Simulation summary

We ran r2SCAN+rVV10 on a gain peak (mostly the umbrella of CH3 bonded to three Mo) in the infrared difference spectrum (after less before, reacting groups only, field normal to the surface, 20 cm-1 line width) of the step GaMe3 → GaMe2* + Me* on clean (110) surface of molybdenum (supercell cross-section 1.1 nm²) (remark: not checked against measurements; the product may have lower forms) and found that its IR intensity gained per cell (single-line equivalent at equal height) is 11 km/mol.